Relaxed structures from a DFT study of Sb on As's site at the Ga core of the 90° Shockley partial in GaAs (F-43m)

They can include metastable forms and reference structures, such as a clean host or a free molecule. Learned potentials proposed many of the starting structures, and made any amorphous part.

The defect in the dipole's cell (As287Ga288Sb, charge +2), relaxed in r2SCAN:
576
Lattice="19.6274 -19.6999 0.0151 21.968 19.6999 -0.0305 0 0 16.0337" pbc="T T T"
As 20.429 -16.82 0.019
Ga 22.709 -15.975 0.023
As 15.678 -13.539 0.015
As 22.612 -13.524 0.014
Ga 17.995 -12.712 0.016
Ga 24.883 -12.647 0.008
As 10.982 -10.263 0.025
As 17.968 -10.253 0.008
As 24.871 -10.211 0.002
Ga 20.285 -9.431 0.006
As 20.326 -6.973 0
As 27.2 -6.971 -0.003
Ga 29.507 -6.192 0.016
Ga 8.65 -6.086 0.021
Ga 22.641 -6.143 -0.002
As 29.566 -3.737 0.008
As 8.641 -3.592 0.026
Ga 3.831 -2.864 0.025
Ga 1.113 0.425 0.032
As 35.443 2.822 0.006
As 7.557 3.045 0.002
Ga 23.465 3.716 -0.013
Ga 37.754 3.705 -0.007
As 16.668 6.138 -0.007
As 30.597 6.102 0.031
As 23.579 6.171 -0.006
Ga 32.936 6.948 0.002
Ga 18.975 6.965 -0.01
Ga 25.913 6.987 0
As 12.132 9.415 -0.013
As 19.012 9.418 -0.002
As 25.959 9.452 -0.001
Ga 14.431 10.206 0.022
Ga 21.314 10.256 -0.008
Ga 28.289 10.278 0.013
As 21.286 12.714 -0.01
As 28.289 12.756 -0.002
Ga 16.693 13.461 -0.011
Ga 23.592 13.542 -0.01
As 23.492 16.001 -0.017
Ga 18.856 16.795 -0.018
As 3.472 -0.408 0.097
Ga 7.615 0.648 0.122
Ga 30.582 3.618 0.085
As 14.407 12.643 0.066
Ga 31.877 -3.015 0.214
As 32.434 -0.626 0.726
As 34.727 -0.62 1.743
As 12.291 -3.678 1.945
As 28.791 -0.471 1.943
As 15.012 -0.406 1.944
Ga 24.322 0.434 1.924
As 16.98 -16.82 2.016
Ga 19.28 -15.981 2.023
As 19.165 -13.532 2.017
As 26.023 -13.443 2.012
Ga 14.469 -12.759 2.021
Ga 21.464 -12.704 2.019
As 14.469 -10.279 2.016
As 21.436 -10.252 2.008
As 28.301 -10.229 1.99
Ga 30.615 -9.496 1.999
Ga 9.815 -9.41 2.033
Ga 16.801 -9.446 2.016
Ga 23.732 -9.416 2.01
As 30.609 -7.072 2.004
As 16.847 -6.977 2.014
As 23.768 -6.967 2.002
As 9.836 -6.916 2.028
Ga 19.181 -6.156 2.006
Ga 26.073 -6.16 1.998
Ga 12.2 -6.143 1.985
As 5.066 -3.653 2.028
As 19.309 -3.696 2.005
As 26.168 -3.707 1.992
Ga 35.111 -3.038 2.007
Ga 14.682 -2.858 1.977
Ga 21.645 -2.856 1.992
Ga 28.473 -2.927 2.009
Ga 7.402 -2.798 2.049
As 21.964 -0.408 1.972
Ga 17.375 0.41 1.966
Ga 39.276 0.429 1.975
Ga 10.914 0.71 1.951
As 4.222 2.894 2.019
As 17.67 2.857 1.983
As 24.626 2.878 1.979
As 10.854 3.093 2
Ga 34.152 3.567 2.01
Ga 19.993 3.695 1.984
Ga 27.002 3.673 1.993
Ga 6.441 3.838 2.034
Ga 13.202 3.77 1.987
As 20.11 6.149 1.994
As 27.082 6.141 1.998
As 34.098 6.067 1.998
As 13.244 6.201 1.992
Ga 29.431 6.938 2.041
Ga 8.686 7.048 1.959
Ga 15.555 6.966 2
Ga 22.425 6.988 1.995
As 15.572 9.404 2.019
As 22.472 9.447 1.998
As 29.461 9.427 2.017
Ga 17.866 10.23 2.002
Ga 24.791 10.276 1.999
As 17.834 12.679 2.004
As 24.777 12.741 1.996
Ga 20.12 13.518 1.995
Ga 27.1 13.576 2.002
As 20.015 15.973 1.984
Ga 22.295 16.814 1.984
As 21.968 19.271 1.991
Ga 32.895 -6.3 2.112
Ga 4.647 0.455 2.087
As 31.704 2.772 2.137
As 32.859 -3.871 2.238
As 7.109 -0.322 2.259
Ga 31.035 0.398 2.452
As 11.722 -0.43 3.895
As 38.082 -0.434 3.917
Ga 27.644 0.409 3.897
Ga 35.696 0.412 3.881
As 20.431 -16.822 4.026
Ga 22.711 -15.979 4.045
As 15.674 -13.552 4.02
As 22.608 -13.532 4.024
Ga 17.993 -12.722 4.019
Ga 24.885 -12.683 4.036
As 10.981 -10.274 4.032
As 17.972 -10.265 4.014
As 24.856 -10.246 4.016
Ga 27.153 -9.456 4.002
Ga 13.312 -9.428 4.021
Ga 20.287 -9.438 4.012
As 20.33 -6.982 4.004
As 27.158 -7.027 4.003
As 13.344 -6.947 4.015
Ga 29.47 -6.326 4.008
Ga 15.69 -6.128 4.015
Ga 22.64 -6.145 4.003
Ga 8.67 -6.037 4.038
As 29.464 -3.913 3.997
As 36.244 -3.771 4.03
As 15.79 -3.655 4.021
As 22.762 -3.691 3.993
Ga 3.806 -2.878 4.023
Ga 11.144 -2.851 3.954
Ga 18.164 -2.855 4.003
Ga 25.076 -2.866 3.99
As 3.461 -0.42 4.033
As 18.447 -0.405 4.009
As 25.343 -0.415 3.962
Ga 1.131 0.427 3.998
Ga 14.044 0.43 4.017
Ga 20.823 0.425 3.982
As 28.142 2.831 4.02
As 14.269 2.88 3.978
As 21.127 2.872 3.984
As 35.413 2.853 3.998
As 7.537 3.04 4.038
Ga 16.578 3.692 3.994
Ga 23.469 3.705 3.983
Ga 37.751 3.692 3.982
As 16.67 6.141 4.005
As 23.583 6.165 3.993
As 9.817 6.322 3.982
Ga 32.936 6.933 4.011
Ga 12.134 7.026 4.002
Ga 18.975 6.964 3.999
Ga 25.917 6.985 3.998
As 12.131 9.45 4.004
As 19.01 9.414 4.002
As 25.965 9.455 4
Ga 14.442 10.197 4.033
Ga 21.31 10.252 4.002
Ga 28.297 10.29 4.013
As 21.28 12.708 3.998
As 28.304 12.776 4.006
Ga 16.694 13.48 4.016
Ga 23.583 13.533 3.996
As 23.475 15.989 3.988
Ga 18.859 16.815 3.981
As 8.681 -3.521 4.053
Ga 30.565 3.609 4.132
Ga 9.78 3.924 4.051
As 30.591 6.094 4.074
As 14.427 12.624 4.075
Ga 31.674 -3.041 4.241
Ga 8.078 0.673 4.387
As 31.156 -0.637 4.769
Ga 10.276 0.637 5.51
As 28.851 -0.617 5.756
As 34.783 -0.483 5.929
Ga 39.256 0.415 5.931
As 16.955 -16.833 6.02
Ga 19.261 -15.997 6.029
As 19.155 -13.544 6.026
As 26.025 -13.476 6.047
Ga 14.508 -12.721 6.027
Ga 21.455 -12.715 6.029
As 14.491 -10.257 6.018
As 21.428 -10.261 6.019
As 28.297 -10.217 6.016
Ga 30.61 -9.474 6.028
Ga 9.815 -9.411 6.035
Ga 16.817 -9.433 6.015
Ga 23.723 -9.423 6.017
As 16.862 -6.972 6.004
As 23.755 -6.978 6.01
As 30.608 -7.047 6.035
As 9.829 -6.917 6.04
Ga 19.192 -6.152 6.005
Ga 26.059 -6.186 6.006
Ga 12.178 -6.087 6.023
As 5.002 -3.703 6.027
As 19.321 -3.695 5.992
As 26.129 -3.743 6.003
As 12.233 -3.595 6.031
Ga 28.43 -3.021 5.981
Ga 21.653 -2.855 5.995
Ga 35.087 -2.946 6.018
Ga 7.3 -2.817 6.042
Ga 14.644 -2.798 6.041
As 21.957 -0.407 5.979
Ga 17.32 0.419 6.041
Ga 24.286 0.445 5.976
As 4.21 2.886 6.037
As 17.686 2.863 5.999
As 24.605 2.887 5.996
As 10.925 2.968 5.951
Ga 13.219 3.745 5.994
Ga 20.006 3.693 5.992
Ga 26.966 3.7 5.994
Ga 34.232 3.683 6.04
As 20.115 6.149 6.001
As 34.151 6.145 6.014
As 13.251 6.183 5.992
As 27.068 6.16 6.01
Ga 15.555 6.969 6.015
Ga 22.429 6.979 5.999
Ga 29.414 6.966 6.049
Ga 8.678 7.058 6.004
As 15.576 9.407 6.035
As 22.467 9.436 6.004
As 29.453 9.443 6.025
Ga 17.872 10.224 6.008
Ga 24.783 10.255 6.005
As 17.846 12.668 6.008
As 24.754 12.715 6.002
Ga 20.125 13.529 6.001
Ga 27.068 13.539 6.005
As 20.017 15.987 5.989
Ga 22.3 16.824 5.992
As 21.988 19.284 5.971
Ga 32.905 -6.288 6.089
As 6.736 -0.402 6.129
Ga 4.459 0.428 6.081
Ga 6.457 3.787 6.065
As 32.874 -3.855 6.17
As 14.924 -0.342 6.153
As 31.904 2.821 6.152
Ga 32.555 0.441 6.46
As 10.149 -0.406 7.735
Ga 10.818 -2.8 7.935
As 25.497 -0.41 7.919
Ga 27.894 0.423 7.888
Ga 35.938 0.387 7.885
As 20.416 -16.826 8.038
Ga 22.695 -15.983 8.044
As 15.68 -13.548 8.031
As 22.609 -13.529 8.034
Ga 17.996 -12.717 8.031
Ga 24.882 -12.654 8.032
As 10.98 -10.262 8.043
As 17.972 -10.259 8.021
As 24.869 -10.214 8.022
Ga 13.316 -9.437 8.02
Ga 20.287 -9.432 8.021
Ga 27.167 -9.399 8.014
As 13.363 -6.962 7.999
As 20.33 -6.974 8.012
As 27.198 -6.96 8.016
Ga 15.709 -6.153 8.007
Ga 29.508 -6.19 8.031
Ga 8.594 -6.13 8.043
Ga 22.642 -6.138 8.012
As 36.238 -3.794 8.005
As 15.838 -3.694 7.992
As 22.768 -3.68 8.002
As 29.567 -3.735 8.025
Ga 3.81 -2.867 8.043
Ga 18.197 -2.87 7.999
Ga 25.086 -2.851 8.001
As 18.536 -0.426 7.981
As 38.239 -0.439 7.973
Ga 20.855 0.428 7.977
As 35.442 2.819 8.023
As 7.615 2.895 8.022
As 21.134 2.875 8
As 28.176 2.861 7.977
As 14.358 3.008 8.005
Ga 23.466 3.713 8.001
Ga 37.754 3.698 8.01
Ga 9.853 3.804 7.97
Ga 16.642 3.76 8.005
As 30.596 6.103 8.048
As 9.827 6.233 7.978
As 16.709 6.191 8.016
As 23.576 6.166 8.009
Ga 32.935 6.948 8.019
Ga 12.129 6.998 7.996
Ga 19.005 6.997 8.009
Ga 25.907 6.976 8.016
As 12.132 9.424 8.003
As 19.025 9.441 8.016
As 25.945 9.437 8.016
Ga 14.432 10.212 8.04
Ga 21.323 10.267 8.009
Ga 28.271 10.253 8.03
As 21.285 12.721 8.008
As 28.247 12.72 8.017
Ga 16.696 13.465 8.006
Ga 23.588 13.541 8.008
As 23.478 15.997 8.002
Ga 18.861 16.797 7.999
As 8.505 -3.668 8.05
As 3.443 -0.416 8.115
Ga 1.101 0.418 8.051
Ga 7.868 0.414 8.124
Ga 30.58 3.618 8.1
As 14.41 12.649 8.083
Ga 31.879 -3.014 8.231
Ga 13.877 0.626 8.237
As 32.436 -0.625 8.743
Ga 11.653 0.623 9.318
As 34.73 -0.619 9.76
As 12.254 -3.583 9.876
Ga 24.332 0.436 9.934
As 10.963 2.942 9.934
As 16.977 -16.824 10.036
Ga 19.274 -15.984 10.041
As 19.163 -13.534 10.035
As 26.03 -13.485 10.013
Ga 14.47 -12.765 10.033
Ga 21.461 -12.705 10.033
As 14.474 -10.287 10.022
As 21.434 -10.251 10.025
As 28.296 -10.225 10.005
Ga 16.805 -9.451 10.024
Ga 30.612 -9.492 10.015
Ga 23.729 -9.409 10.023
As 30.608 -7.069 10.022
As 16.855 -6.985 10.015
As 23.766 -6.961 10.018
As 9.835 -6.906 10.037
Ga 19.186 -6.158 10.016
Ga 26.07 -6.153 10.018
Ga 12.186 -6.072 9.964
As 19.321 -3.698 10.008
As 26.165 -3.7 10.01
Ga 35.113 -3.038 10.025
Ga 21.653 -2.852 10.003
Ga 28.472 -2.925 10.025
Ga 14.696 -2.82 9.973
As 28.785 -0.469 9.959
As 15.223 -0.406 9.999
As 21.982 -0.405 9.973
Ga 17.511 0.416 10.008
Ga 39.281 0.427 10.001
As 4.22 2.881 10.027
As 17.715 2.871 10.005
As 24.629 2.881 9.997
Ga 34.151 3.566 10.027
Ga 20.019 3.705 10.009
Ga 27.003 3.674 10.011
Ga 6.462 3.777 9.982
Ga 13.206 3.833 9.98
As 27.083 6.142 10.016
As 34.097 6.065 10.014
As 13.268 6.248 10.013
As 20.126 6.158 10.012
Ga 15.575 6.993 10.02
Ga 22.434 6.992 10.015
Ga 8.679 7.053 9.961
As 15.584 9.425 10.038
As 22.473 9.449 10.016
As 29.462 9.429 10.034
Ga 17.875 10.245 10.022
Ga 24.788 10.271 10.019
As 17.839 12.69 10.023
As 24.766 12.733 10.016
Ga 20.125 13.525 10.015
Ga 27.083 13.564 10.024
As 20.016 15.978 10.006
Ga 22.297 16.816 10.008
As 21.974 19.273 10.023
Ga 9.818 -9.401 10.051
Ga 32.896 -6.299 10.13
As 5.031 -3.672 10.053
Ga 7.346 -2.799 10.096
Ga 4.627 0.437 10.104
Ga 29.432 6.941 10.059
As 31.702 2.772 10.154
As 32.86 -3.87 10.256
As 7.003 -0.344 10.257
Ga 31.031 0.398 10.467
As 11.796 -0.372 11.617
Ga 11.206 -2.766 11.935
As 38.081 -0.433 11.94
Ga 27.642 0.41 11.916
Ga 35.695 0.412 11.899
Ga 9.821 3.875 11.919
As 20.43 -16.823 12.045
Ga 22.71 -15.981 12.042
As 15.673 -13.552 12.036
As 22.607 -13.533 12.038
Ga 17.992 -12.721 12.035
Ga 24.886 -12.685 12.018
As 10.983 -10.273 12.046
As 17.97 -10.264 12.029
As 24.855 -10.247 12.023
Ga 27.152 -9.455 12.016
Ga 13.313 -9.426 12.014
Ga 20.285 -9.436 12.028
As 20.329 -6.98 12.021
As 27.156 -7.026 12.021
As 13.349 -6.947 11.978
Ga 29.469 -6.326 12.026
Ga 15.7 -6.146 12.013
Ga 22.638 -6.141 12.02
Ga 8.684 -6.016 12.048
As 29.462 -3.912 12.014
As 36.244 -3.769 12.05
As 15.816 -3.682 11.997
As 22.76 -3.687 12.011
Ga 18.188 -2.865 12.008
Ga 25.074 -2.862 12.01
As 18.562 -0.421 12.031
As 25.34 -0.411 11.983
Ga 1.137 0.426 12.039
Ga 14.091 0.4 11.978
Ga 20.897 0.426 12.01
As 28.142 2.833 12.038
As 14.283 2.872 11.959
As 21.146 2.878 12.012
As 35.412 2.853 12.016
As 7.556 3.031 12.012
Ga 16.58 3.691 11.999
Ga 23.48 3.711 12.007
Ga 37.75 3.692 12.001
As 16.679 6.142 12.02
As 23.591 6.17 12.014
As 9.829 6.288 11.953
Ga 32.936 6.934 12.028
Ga 12.132 7.039 12.006
Ga 18.981 6.967 12.014
Ga 25.923 6.991 12.018
As 19.014 9.417 12.02
As 12.128 9.46 12.022
As 25.97 9.461 12.019
Ga 21.313 10.255 12.02
Ga 28.303 10.298 12.03
As 21.282 12.71 12.019
As 28.315 12.786 12.021
Ga 16.695 13.482 12.035
Ga 23.584 13.535 12.019
As 23.476 15.991 12.015
Ga 18.859 16.816 12.002
As 8.72 -3.497 12.052
Ga 3.808 -2.876 12.052
As 3.469 -0.418 12.074
Ga 30.564 3.61 12.15
As 30.591 6.095 12.091
Ga 14.442 10.201 12.05
As 14.427 12.627 12.094
Ga 31.672 -3.041 12.259
Ga 8.063 0.651 12.295
As 31.153 -0.637 12.785
Ga 10.342 0.705 13.213
As 28.849 -0.618 13.774
As 34.779 -0.483 13.946
As 10.908 3.004 13.895
Ga 13.205 3.749 13.943
As 16.958 -16.828 14.04
Ga 19.265 -15.993 14.046
As 19.155 -13.54 14.044
As 26.024 -13.447 14.04
Ga 14.506 -12.715 14.04
Ga 21.456 -12.712 14.041
As 14.487 -10.25 14.025
As 21.426 -10.259 14.036
As 28.303 -10.233 14.021
Ga 30.61 -9.473 14.045
Ga 16.816 -9.434 14.031
Ga 23.723 -9.426 14.027
As 16.859 -6.974 14.019
As 23.753 -6.979 14.026
As 9.846 -6.913 14.045
Ga 19.19 -6.155 14.024
Ga 26.057 -6.188 14.025
Ga 12.209 -6.132 13.997
As 5.045 -3.682 14.049
As 12.295 -3.664 13.976
As 19.322 -3.699 14.014
As 26.127 -3.744 14.022
Ga 28.428 -3.021 13.999
Ga 14.689 -2.869 14.02
Ga 21.655 -2.857 14.018
Ga 35.084 -2.946 14.035
As 15.063 -0.421 14.038
As 21.976 -0.41 14.025
Ga 17.416 0.412 14.024
Ga 24.298 0.446 14.01
Ga 39.252 0.418 13.954
As 4.216 2.893 14.04
As 17.679 2.86 14.012
As 24.611 2.889 14.02
Ga 20.003 3.695 14.014
Ga 26.97 3.702 14.016
Ga 6.443 3.831 14
As 20.115 6.15 14.019
As 34.151 6.146 14.031
As 13.25 6.185 13.996
As 27.072 6.163 14.029
Ga 8.694 7.036 13.98
Ga 15.553 6.966 14.022
Ga 22.431 6.983 14.019
As 22.473 9.441 14.022
As 29.458 9.449 14.041
Ga 17.871 10.221 14.025
Ga 24.791 10.265 14.023
As 17.846 12.666 14.026
As 24.77 12.727 14.021
Ga 20.124 13.528 14.02
Ga 27.089 13.555 14.022
As 20.017 15.986 14.01
Ga 22.299 16.825 14.014
As 21.982 19.284 13.999
Ga 9.819 -9.408 14.051
As 30.606 -7.046 14.053
Ga 32.903 -6.288 14.107
Ga 7.373 -2.834 14.061
As 6.839 -0.394 14.144
Ga 4.503 0.44 14.105
Ga 34.231 3.684 14.057
Ga 29.417 6.97 14.068
As 15.575 9.404 14.051
As 32.871 -3.856 14.188
As 31.904 2.822 14.169
Ga 32.551 0.441 14.476
Sb 11.205 -0.305 15.635
As 25.501 -0.413 15.949
Ga 27.897 0.422 15.91
Ga 35.932 0.388 15.901
Ga 9.848 3.815 15.931
Ga 13.32 -9.442 16.036
Ga 27.175 -9.414 16.024
As 13.364 -6.972 16.014
Ga 15.71 -6.164 16.03
As 36.234 -3.798 16.022
As 15.839 -3.704 16.021
As 22.765 -3.685 16.026
Ga 11.062 -2.908 15.982
Ga 18.196 -2.878 16.022
Ga 25.085 -2.854 16.021
As 18.516 -0.431 16.022
As 38.229 -0.441 15.988
Ga 20.844 0.426 16.014
Ga 13.883 0.488 15.97
As 14.231 2.914 15.99
As 21.129 2.874 16.019
As 28.179 2.86 15.996
Ga 16.565 3.689 16.014
As 9.824 6.239 15.987
Ga 12.133 6.988 16.003
